Computed values

Compound; Space group; System; Theory; Work function φ [eV]
orthorhombic Pt2PdBa2; No. 64; (010) face; r2SCAN; 2.24